W4Se5S3 (R3m) by r2SCAN+rVV10 → heat of formation -0.72 eV per atom
CuNa2O4Ti (P-1) by r2SCAN+U → heat of formation -2.17 eV per atom
ScTe2Ti (P-3m1) by r²SCAN → heat of formation -1.07 eV per atom
Be2Ge2OsRu (P4mm) by r²SCAN → heat of formation -0.26 eV per atom